Calculated properties

We ran r2SCAN on N4NbTiV2 in P3m1 (-3% (0001) biaxial strain) and found that its density of states within about 0.2 eV of the Fermi level is 0.441 states/eV per atom.
We ran r2SCAN on Ca4Bi2PN in Amm2 and found that its density of states within about 0.2 eV of the Fermi level is 0.178 states/eV per atom.
When AlCu2Ta in P4mm is calculated with PBE, the density of states within about 0.2 eV of the Fermi level is 0.374 states/eV per atom, the mean Fermi velocity is 5.700 10⁵ m/s, the shear modulus (Hill average) is 65.03 GPa, the Young's modulus (Hill average) is 170.4 GPa, the elastic constant C11 is 241.5 GPa and the elastic constant C12 is 95.37 GPa.
We ran r2SCAN on CCuGa in F-43m and found that its density of states within about 0.2 eV of the Fermi level is 0.022 states/eV per atom.
We ran PBEsol on CaCu5-type lanthanum pentanickel and found that its density of states within about 0.2 eV of the Fermi level is 1.060 states/eV per atom, its spin polarisation near the Fermi level is -22.22 % and its largest spin moment on one atom is 0.315 μB.
We ran PBE+D3(BJ)-ATM on Pt2SnTe6 in P-3m1 (uniaxial strain ∥ [1-100]: -3%, transverse dimensions constant) and found that its density of states within about 0.2 eV of the Fermi level is 0.463 states/eV per atom, its energy relative to the unstrained cell is 9.661 meV/atom and its uniaxial stress, positive in tension is -3.951 GPa.
We ran MS2 on CoGe2NiSi4 in Pm (with the lattice vectors of CoPt2NiSi4) and found that its density of states within about 0.2 eV of the Fermi level is 0.443 states/eV per atom.
When CoNiSnSi in P4mm (-1.5% biaxial strain in the (001) plane) is calculated with AM05 (remark: doubtful), the density of states within about 0.2 eV of the Fermi level is 0.549 states/eV per atom.